DFT results

r2SCAN ΔSCF on r2SCAN+rVV10 geometries predicts that a C atom (in C2H5Zn; bonded to 3 H and C) of reacted ZnEt2 (split into C2H5Zn (on O) and C2H5 (on Al)) on clean α-Al2O3(0001) surface (coverage 0.73 per nm²) (remark: its lab check passed, but had no case like this; other products may be lower) has an EB(C 1s) (adsorbate-free surface E_vac = 0, calibrated to one experimental line) of 290.57 eV.
PBEsol ΔSCF on HSE06 geometries gives an O atom (bonded to 1 C at 1.45 Å and 1 Si at 1.69 Å with an angle of 118°; 4.1 Å from the defect's centre; 0.5 Å into the amorphous SiO2 from the interface at the C face (000-1) of 4H-SiC) at an O vacancy (charge +2; 1.7 Å into the amorphous SiO2 from the interface at the C face (000-1) of 4H-SiC) in a stack of SiO2/4H-SiC structure with polar interfaces (remark: atoms' shifts narrowly missed their lab check; one small model of the interface) an O 1s core-level shift with respect to the mean binding energy in the interior of a-SiO2 without the defect of 0.34 eV, an initial-state O 1s CLS vs. the mean line of the defect-free a-SiO2 interior of 1.61 eV and a screening contribution to the O 1s binding-energy shift with respect to the average inside the a-SiO2 without the defect of -1.27 eV.
DFT-r2SCAN gives diffusion of the Ni vacancy along the coincidence interface of NiAl(110) with bcc Ta(110) (matched at 2:3 surface cells, rotated by 0°, Ta strained by 0.1% and 0.1%) (remark: this method missed its lab check; an idealized interface) a segregation energy referenced to the identical defect in bulk NiAl (negative values favor segregation) of 0.00 eV.
DFT-r2SCAN gives an In atom (bonded to 6 O at 2.03 to 2.30 Å) in indium zinc oxide (amorphous, 5 In per 1 Zn) (defect-free, quenched sample 1) (remark: such values missed their lab check, which had only other elements; a learned potential made the glass) a C_Q(¹¹⁵In) of -262 MHz and an electric-field-gradient (EFG) asymmetry η of 0.17.
HSE06 on r2SCAN geometries gives a Ga atom (bonded to 4 O; 3.01 Å from the defect) at an O vacancy holding one H (charge +1; as H on metal; the missing O was bonded to 2 In and 1 Ga; nearest metals Ga at 1.9 Å, In at 2.2 Å, In at 2.4 Å, Ga at 3.0 Å and Ga at 3.4 Å) in indium gallium oxide (amorphous, 1 In per 2 Ga) (remark: such values missed their lab check; a learned potential made the glass) a nuclear quadrupole coupling constant C_Q of ⁷¹Ga of -12.4 MHz.
RPBE + transition-state theory with r2SCAN vibrations predicts that a Si_i center in HfSi2 (hafnium disilicide) (No. 63) (remark: the same calculation in r2SCAN missed its lab check on diffusion in compounds) has a log10 of the defect diffusion coefficient along the b axis in cm²/s at 300 °C of -11.3.
HISS predicts that interstitial H near the amorphous-SiO2-on-amorphous-InGaZnO4 interface (model 2) (5.0 Å into the amorphous InGaZnO4 from interface 1, bonded to 1 O at charge +1, bonded to 2 In at charge -1) (remark: one site in one model; shallow levels aren't counted) has a stable charge q between the valence and conduction band edges of a-InGaZnO4 of 1 e.
DFT-r2SCAN gives an O atom (bonded to 1 Ga and 2 Zn; to 1 In, 1 Ga and 2 Zn without the defect; 3.55 Å from the defect) at interstitial H (charge -1; as a hydroxyl; nearest metals Zn at 2.4 Å, Ga at 2.6 Å, Ga at 2.7 Å, Zn at 3.0 Å and Ga at 3.0 Å) in amorphous phase of In-Ga-Zn-O with 1:1:2 cation stoichiometry (remark: not checked against measurements; a learned potential made the glass; metals trap two of the electrons, and in HSE06 such forms are almost never as stable as charge +1; without the cell's charged background, about 0.2 eV higher per unit of positive charge; with the core hole its sign may differ) an initial-state O 1s core-level shift (CLS) from the mean O binding energy in the defect-free film of -0.28 eV and an initial-state O 1s core-level shift (CLS) from the same atom's binding energy in the pristine structure of -0.16 eV.
DFT-r2SCAN gives Si on N's site next to a vacancy of N in beta-Si3N4 (P63/m) (charge +2, on the N site with 3 Si at 1.73 to 1.74 Å and the N site with 3 Si at 1.73 Å) (remark: leaves out electrons in basins with no nucleus) a Bader charge on a single N atom at 3.0 Å from the defect centre of -2.30 e, a Bader charge on a single Si atom at 3.0 Å from the defect centre of 3.06 e, a Bader charge on a single Si atom at 3.3 Å from the defect centre of 2.81 e, a Bader charge on a single Si atom at 3.4 Å from the defect centre of 3.06 e, a mean Bader charge on 3 N atoms at 3.5 Å from the defect centre of -2.30 e and a Bader charge on a single N atom at 3.6 Å from the defect centre of -2.32 e.
DFT-r2SCAN gives chromium on a copper site at a coherent twin boundary (CTB) on (111) in Cu (copper) (No. 225) a magnetic moment of Cr at the site nearest the fault plane of 3.41 μB and a magnetic moment of Cr far from the fault of 3.39 μB.
HISS predicts that Sb on N's site in wurtzite GaN (P63mc) (net spin 1 μB at charge +3 and 2 μB at charge +2) (remark: the spin is unsure; a lower electronic state was found; such values missed their lab check) has a vertical transition energy for radiative electron capture, initial charge state +3 of 1.33 eV and a Franck-Condon photoionization energy for hole release from charge +3 of 2.73 eV.
CCSD(T)//ωB97X-D3(BJ) predicts that the gas-phase dissociative electron attachment e⁻ + GaMe3(C2H4) → GaMe2(C2H4)⁻ + CH3 (remark: not checked against measurements) has a thermochemical reaction threshold ΔE(0 K) of 1.61 eV.
r2SCAN+rVV10 gives the etch step (*O)3SiF + CH2F2(g) → (*O)2SiF2 + *OCH2F (CH2F2 breaking the Si-O back bond) on α-cristobalite SiO2(101) with 4.9 ≡Si-OH per nm² (one OH per surface Si bearing it) (1.63 nm² cell) (remark: not checked against measurements) an E_ads before reaction (negative = bound) of -0.39 eV and a ΔE from the separated reactants to the product of 0.18 eV.
DFT-r2SCAN predicts that fcc Rh asymmetric 52.2° Σ75 GB (3 -4 0)/(2 -11 10) with C segregation (lowest arrangement found, 1.85 solute atoms per nm²) has a shortest C–Rh interatomic distance of 1.92 Å, a ⟨q_Bader⟩ of solute C of -0.51 e and a mean Voronoi volume V_Vor per C impurity atom of 9.9 Å³.
LAK on r2SCAN geometries gives an In atom (bonded to 5 O; 2.96 Å from the defect) at interstitial H (charge -1; as H on metal; nearest metals Zn at 1.7 Å, In at 1.8 Å, Zn at 2.7 Å, Zn at 2.8 Å and Zn at 2.8 Å) in indium zinc oxide (amorphous, 1 In per 1 Zn) (remark: such values missed their lab check, which had only other elements; a learned potential made the glass; usually not the lowest form at this charge) a C_Q(¹¹⁵In) of -216 MHz.
DFT-r2SCAN predicts that V_O in the a-Al2O3/W(110) stack (two W(110) electrodes, O excess of 6.2 nm⁻²) (3.8 Å from the electrode's outer plane at interface 1, in the amorphous Al2O3, at a site bonded to 3 Al, 8.8×10¹³ per cm²) (remark: one site in one model; only metastable here; includes a wider rearrangement of the stack; not checked against measurements) has an E^f at EF of the metal electrode, vs. O2 molecules of 6.78 eV, an oxygen scavenging energy of this site, with the O ending as an interstitial in the electrode interior (negative = favorable) of 7.15 eV and an energy cost of taking O from this site to the nearer interface (negative = energy gain) of 2.37 eV.
HSE06 on r2SCAN geometries gives an In atom (bonded to 6 O; 3.98 Å from the defect) at an O vacancy holding one H (charge +1; as H on metal; the missing O was bonded to 2 In and 1 Ga; nearest metals In at 2.0 Å, In at 2.2 Å, Ga at 2.9 Å, In at 3.3 Å and In at 3.9 Å) in amorphous phase of In-Ga-Zn-O with 4:1:1 cation stoichiometry (remark: such values missed their lab check, which had only other elements; a learned potential made the glass; includes a lasting rearrangement of the glass) a C_Q(¹¹⁵In) of 255 MHz.
DD-RSH-CAM predicts that a B_Zr center in ZrO2 (zirconium dioxide) (No. 29) (remark: the carriers may be the host's own; a charge may not be stable; this method missed its lab check) has a (2+/3+) defect level above the top of the valence band of 1.27 eV and a (2+/3+) defect level below the bottom of the conduction band of 5.20 eV.
PBE0-D3(BJ)//ωB97X-D3(BJ) predicts that the gas-phase ion-pair formation e⁻ + VO(OMe)2 → V(OMe)2⁺ + O⁻ + e⁻ (remark: not checked against measurements) has a thermochemical reaction threshold ΔE(0 K) of 11.42 eV.
optB88-vdW//rev-vdW-DF2 gives CH3Br adsorbed on the Mo(111) surface (remark: the same calculation in rev-vdW-DF2 missed its lab check on binding energies) a G_ads (harmonic), 10 Pa, 200 °C of 0.32 eV, a G_ads (harmonic), 10 Pa, 300 °C of 0.53 eV and a G_ads (harmonic), 10 Pa, 400 °C of 0.74 eV.
optB88-vdW//rev-vdW-DF2 gives acac adsorbed on Co/Si-terminated CoSi2(110) (acac: acetylacetonate) (remark: the same calculation in rev-vdW-DF2 missed its lab check) a formation energy E_f with respect to gaseous CH4, H2O and H2 of 3.37 eV.
r2SCAN+rVV10 with PBEsol's Born charges and ε∞ gives a (001) rs-MgO/rs-BeO SL (2 and 1 cation planes in turn, stress-free, space group Cc, pseudocubic axes a ≤ b, single domain at 0 K and fixed strain) (remark: not checked against measurements; the rock-salt cell is probably only metastable; functionals give different forms of the rock-salt cell; functionals give different space groups; r2SCAN+rVV10 misses the rise in permittivity seen in real (Be,Mg)O films) an out-of-plane dielectric constant between fields of ±1 MV/cm of 9.52, a polarization induced by 1 MV/cm (normal to the layers, in the stiffer sense) of 0.75 μC/cm², an energy density stored at 1 MV/cm (normal to the layers, in the stiffer sense) of 0.37 J/cm³, a polarization induced by 1 MV/cm (normal to the layers, in the softer sense) of 0.75 μC/cm² and an energy density stored at 1 MV/cm (normal to the layers, in the softer sense) of 0.39 J/cm³.
ωB97M-V//ωB97X-D3(BJ) gives gaseous MoOCl(NH2) (name: amidochlorooxomolybdenum) (remark: a ground state's spin is unsure) an energy change of the cation on relaxation from the neutral geometry of -0.45 eV and a ΔE for anion relaxation from the neutral equilibrium structure of -0.20 eV.
r2SCAN+rVV10 predicts that the reaction Ta(NMe2)5 → Ta(NMe2)4* + NMe2* (Ta(NMe2)5 = pentakis(dimethylamido)tantalum) at a full inhibitor layer of bis(dimethylamino)dimethylsilane (bound by SiMe2(NMe2)2 → SiC4H12N* + C2H6N*; 1.3 per nm²), less one molecule per cell, on clean (110) surface of tungsten (1.48 nm² cell) (remark: not checked against measurements) has a TS energy relative to separated reactants of -0.42 eV, an activation barrier from the adsorbed state of 0.81 eV, a transition-state energy difference between the inhibited and uninhibited surfaces (inhibited − uninhibited, each at its best site) of 2.12 eV and a ΔEr for forming the adsorbed products from the non-interacting reactants of -2.09 eV.